Calculated properties

When polar orthorhombic (Pca21) Hf0.5Zr0.5O2 with Ba on 3.12% of the cation sites and compensating vacancies on 1.56% of the O sites ((001) film at +3% biaxial strain, one quasi-random Zr16Hf15BaO63 cell) is calculated with r2SCAN+rVV10, the effective coordination number of Ba is 7.0 and the mean bond length of Hf is 2.133 Å.
We ran DD-RSH-CAM on a zirconium-on-lead substitution (ZrPb) in clausthalite (PbSe) (remark: a further charge may be stable; this method missed its lab check) and found that its highest stable charge is 2 e and its lowest stable charge is 0.00 e.
When gaseous PH2Br (name: bromophosphine) is calculated with binary-encounter-Bethe (BEB) theory on G0W0 levels//ωB97X-D3(BJ) (remark: not checked against measurements), the total electron-impact ionization cross section at 12 eV is 0.517 Å², the total electron-impact ionization cross section at 15 eV is 1.93 Å², the total electron-impact ionization cross section at 20 eV is 4.24 Å², the total electron-impact ionization cross section at 30 eV is 7.08 Å², the total electron-impact ionization cross section at 50 eV is 8.84 Å² and the total electron-impact ionization cross section at 70 eV is 8.87 Å².
When an In atom (with a share of the trapped electrons; neighbours O at 2.10, 2.12 and 2.21 Å; nearest metal Ga at 2.85 Å; 1.4 Å from the defect) at an O vacancy (charge 0; the missing O was bonded to 1 In and 2 Ga; nearest metals In at 1.4 Å, Ga at 1.8 Å, Ga at 2.3 Å, In at 3.5 Å and In at 3.5 Å) in amorphous phase of In-Ga-Zn-O with 3:1:1 cation stoichiometry is calculated with r²SCAN (remark: not checked against measurements; a learned potential made the glass; it may ionize in a larger cell; with the core hole its sign may differ), the initial-state In 1s binding-energy shift (relative to its element's mean in the defect-free film) is 0.03 eV and the initial-state In 1s binding-energy shift (relative to the same atom without the defect) is 0.28 eV.
When a scandium–copper defect pair (Sc_Hf–Cu_i) in monoclinic HfO2 (space group P2_1/c) (in its lowest form at each charge) is calculated with HSE (remark: not checked against measurements), the change in formation energy at a hydrostatic volume change of -1.5% (charge 0) is 100 meV, the change in formation energy at a hydrostatic volume change of +1.5% (charge 0) is -106 meV, the change in formation energy at -2% biaxial strain in the (001) plane (charge 0) is 166 meV, the change in formation energy at +2% biaxial strain in the (001) plane (charge 0) is -199 meV, the change in formation energy at -1% strain under uniaxial stress along [100] (charge 0) is 47 meV and the change in formation energy at +1% strain under uniaxial stress along [100] (charge 0) is -46 meV.
We ran r2SCAN with HSE06 band edges on Ru on Si's site in HfSiO4 (space group I41/amd) (in the growth that favours it most, with chemical potentials relative to the elements of -1.39 eV for Ru and -7.1 eV for Si) (remark: an unsure finite-size correction; not checked against measurements) and found that its formation energy with Fermi level at valence band top (charge +4) is -1.10 eV and its formation energy with Fermi level at valence band top (charge -4) is 24.03 eV.
We ran HSE06 on r2SCAN+rVV10 geometries on Mg-W co-doped h-BN-like AlN (12.5% Mg, 4.17% W of cation sites), constrained to be planar (stress-free, one quasi-random Al40Mg6W2N48 cell) (remark: not checked against measurements) and found that its highest filled level relative to the wurtzite phase's (aligned at the anions) is 0.49 eV and its lowest empty level relative to the wurtzite phase's (aligned at the anions) is -0.10 eV.
When a C atom (bonded to 3 H and C; one of 3 alike) of intact adsorbed dicobalt hexacarbonyl tert-butylacetylene on uncovered (0001) face of ruthenium (coverage 0.63 per nm²) is calculated with r2SCAN on r2SCAN+rVV10 geometries (remark: partly dissociated, with a bond stretched by over 18%), the Bader charge of C (ground state) is 0.03 e and the range of the initial-state C 1s shifts over the like atoms (highest less lowest) is 0.18 eV.
We ran r2SCAN+rVV10 on rescaled r2SCAN geometries on Ar trapped at a vacancy of Ti in TiAl (space group P4/mmm) (remark: not checked against measurements; run without spin, though r2SCAN would give the crystal moments) and found that its log10 of the vacancies per host atom needed to trap half of the Ar (100 °C) is -58.3, its log10 of the vacancies per host atom needed to trap half of the Ar (400 °C) is -32.8 and its log10 of the vacancies per host atom needed to trap half of the Ar (800 °C) is -20.9.
When two-step (AB) thermal ALD of Co on single-crystal Co(0001), A = Co2(CO)8, B = CH3CH(CH3)OH (doses: 10 Pa for 2 s then 100 Pa for 10 s, with 5 s purges) is calculated with a mean-field microkinetic model on RPBE//rev-vdW-DF2 (worse than guessing on published processes) (remark: this model missed its lab check; the model has no sink for the precursor's carbon, so any that stays limits growth; saturation is unsure, as dense layers rebuild the surface; unlimited, CVD-like growth from an endless supply of gas), the net Co growth per cycle (100 °C) is 2300 atoms/nm², the net Co growth per cycle (200 °C) is 110000 atoms/nm², the net Co growth per cycle (300 °C) is 170000 atoms/nm² and the net Co growth per cycle (400 °C) is 140000 atoms/nm².
We ran TASK on r2SCAN geometries on BP (F-43m) at a substitutional Si doping level of 6.7×10²⁰ cm⁻³ (B-site dopant fraction x = 1.56%) (periodic array of neutral dopants, at the undoped r2SCAN lattice, no spin-orbit coupling) (remark: not checked against measurements) and found that its shift of the valence band edge on doping (aligned at the host's cores) is -0.025 eV, its spectral weight kept by the valence band edge is 100 %, its share of the valence band edge on Si is 0.5 %, its shift of the conduction band edge on doping (aligned at the host's cores) is -0.074 eV, its spectral weight kept by the conduction band edge is 98 % and its share of the conduction band edge on Si is 1.9 %.
When W on Hf's site next to interstitial H in HfZrO4 (space group Pc) (net spin 1 μB at charge -2 and 0 μB at charge -3, in a metastable form at charge -3) is calculated with DD-r2SCAN, the mass-weighted displacement ΔQ between the charge states (-2/-3) is 2.40 amu^½ Å and the largest displacement of an atom between the charge states (-2/-3) is 0.13 Å.
When an O atom (bonded to 3 In and 1 Zn; 3.52 Å from the defect) at an O vacancy with one H 2.3 Å away (charge -1; as H on metal; the missing O was bonded to 3 In and 1 Ga; the metals nearest to the vacant site are Ga at 1.8 Å, In at 2.1 Å, In at 2.3 Å, In at 2.7 Å and Zn at 3.0 Å) in amorphous phase of In-Ga-Zn-O with 3:1:2 cation stoichiometry is calculated with r²SCAN (remark: such values missed their lab check; a learned potential made the glass; the structure isn't a minimum in HSE06; it may ionize in a larger cell; metals trap two of the electrons, and in HSE06 such forms are almost never as stable as charge +1), the quadrupole coupling C_Q of ¹⁷O is -3.37 MHz and the field-gradient asymmetry η is 0.05.
We ran HSE06 ΔSCF on r2SCAN geometries on a scandium–oxygen defect pair (Sc_Si–O_i) in 4H-SiC (4H polytype, charge -3, on the Si site with 4 C at 1.88 to 1.89 Å, atom: Sc with 1 O at 1.98 Å and 4 C at 2.15 to 2.23 Å, part of the defect) (remark: such values missed their lab check, which had only other elements) and found that its core-level Sc 2p binding-energy shift (relative to Sc on Si's site at charge -1) is -0.89 eV.
When the aqueous-phase oxidation of SiF-Si at its Si-Si bond (corner site, H-passivated Si10 cluster, (111) model) by H2O2 with HF (3 further explicit waters, etchant at 1 mol/L, its parts already together, multistep oxidation) is calculated with ωB97M-V/SMD//B3LYP-D4 (remark: this method missed its lab check; a structure keeps a stray imaginary mode), the electronic energy of the intermediate relative to the separated reactants (adduct) is 23.5 kJ/mol.
We ran r²SCAN on the P21/c monoclinic phase of Hf0.5Zr0.5O2 with Sr dopants on 3.12% of cation sites and Ta co-dopants on 6.25% (stress-free, one quasi-random Zr15Hf14Ta2SrO64 cell) (remark: not checked against measurements) and found that its energy relative to the polar Pca21 phase is -49.5 meV per formula unit.
When a metal with a share of the trapped electrons at interstitial H (charge -1; with two electrons trapped on metals) in amorphous phase of In-Ga-Zn-O with 1:2:1 cation stoichiometry is calculated with HSE06 on r2SCAN geometries (remark: such values missed their lab check; a learned potential made the glass; some sites may ionize in a larger cell; some sites include a lasting rearrangement of the glass; most sites are probably less stable than at charge +1), the size of the quadrupole coupling C_Q of ⁶⁷Zn (mean over 10 sites where that is Zn) is 24.0 MHz, the size of the quadrupole coupling C_Q of ⁶⁷Zn (lowest of 10 sites where that is Zn) is 14.2 MHz, the size of the quadrupole coupling C_Q of ⁶⁷Zn (highest of 10 sites where that is Zn) is 37.2 MHz and the scatter (1σ) of the size of the quadrupole coupling C_Q of ⁶⁷Zn (over 10 sites where that is Zn) is 8.0 MHz.
When the reaction Rh(C2H4)2(Cp)* → Rh(C2H4)2* + (Cp)* on Rh(211) precovered with 1.7 (Cp) per nm² (1.78 nm² cell) is calculated with harmonic transition-state theory on RPBE//rev-vdW-DF2 (remark: the layer rearranges into a higher form than its reference, and a lower one may exist; an adsorbate's ring lies on the surface, and has nearly left its metal; an adsorbed state may be short-lived; the saddle has no imaginary mode on a rigid slab; the search may have missed a lower arrangement of the layer; the saddle is mainly another motion than the bond's breaking; may be too fast, as any rise to the separated fragments isn't counted; the reactant is unbound in this method, so this means little), the log10 of the forward rate constant in s⁻¹ (200 °C) is 13.0, the log10 of the forward rate constant in s⁻¹ (300 °C) is 13.1 and the log10 of the forward rate constant in s⁻¹ (400 °C) is 13.1.
We ran PBE0-D3(BJ)//ωB97X-D3(BJ) on the gas-phase dissociative electron attachment e⁻ + SeH(OSiMe3) → Se(OSiMe3)⁻ + H (remark: not checked against measurements) and found that its thermochemical threshold energy at 0 K is 0.95 eV.
We ran LAK on r2SCAN geometries on an O atom (bonded to 3 Ga; 2.60 Å from the defect) at an O vacancy holding one H (charge +1; as H on metal; the missing O was bonded to 2 Ga and 1 Zn; nearest metals Ga at 1.7 Å, Zn at 1.8 Å, Ga at 3.0 Å, Zn at 3.3 Å and Ga at 3.5 Å) in amorphous Ga-Zn-O with Ga:Zn = 2:1 (remark: such values missed their lab check; a learned potential made the glass) and found that its quadrupole coupling C_Q of ¹⁷O is 4.55 MHz.
We ran ωB97M-V//ωB97X-D3(BJ) on the gas-phase ion-pair formation e⁻ + RhCp(vtms) → Rh(vtms)⁺ (rearranged) + Cp⁻ + e⁻ (vtms: vinyltrimethylsilane) (remark: not checked against measurements) and found that its thermochemical threshold energy at 0 K is 8.12 eV.
When an interstitial chlorine atom (Cl_i) in tantalum carbide Ta2C (space group P-3m1) (another low site, Cl takes a site of C and pushes that atom out, Cl next to 6 Ta and 1 C, host C displaced off the lattice sites, 0.22 Å from the nearest ideal C site) is calculated with r2SCAN+rVV10 on rescaled r2SCAN geometries (remark: not checked against measurements; the lowest interstitial has a host atom off its site, which may take a high barrier to reach), the relative energy (above r2SCAN's most stable site, which has Cl next to 6 Ta, host C displaced off the lattice sites; without zero-point energy) is 0.13 eV.
When a C atom (in C5HF6O2; bonded to H and 2 C) of reacted hexafluoroacetylacetone (enol) (split into C5HF6O2 (on Sn) and H (on O)) on bare rutile SnO2(110) (coverage 0.78 per nm²) is calculated with r2SCAN ΔSCF on r2SCAN+rVV10 geometries (remark: not checked against measurements; other products may be lower), the core-level C 1s binding-energy shift (relative to C bonded to H and 2 C in gaseous Hhfac) is -1.07 eV, the initial-state part of the C 1s shift (relative to C bonded to H and 2 C in gaseous Hhfac) is 0.31 eV and the final-state (screening) part of the C 1s shift (relative to C bonded to H and 2 C in gaseous Hhfac) is -1.38 eV.
When CH3CCCCH2* on Al/Rh-terminated RhAl(110) precovered with 15.8 Al*/nm² (1.01 nm² cell) is calculated with RPBE//rev-vdW-DF2 (remark: the same calculation in rev-vdW-DF2 missed its lab check on clean surfaces; the surface itself rearranges), the formation energy (against CH4(g) and H2(g)) is 7.09 eV and the change in adsorption energy from the clean surface (positive if weaker) is -0.18 eV.